Computed values

1. wurtzite GaN (P63mc), Be on Ga's site next to a vacancy of Ga, charge -2, spin 1, about C1 symmetry, nucleus: Be with 4 N at 1.76 to 1.82 Å, part of the defect, 1.76 Å from the atom with the most spin: DD-PBE0 on HSE06 geometries isotropic ⁹Be hyperfine coupling a 2.16 MHz, axial ⁹Be hyperfine coupling b (A∥ = a + 2b) -0.58 MHz, quadrupole coupling eQVzz/h of ⁹Be 0.17 MHz, net spin on the atom (in its Voronoi cell) -0.004 electrons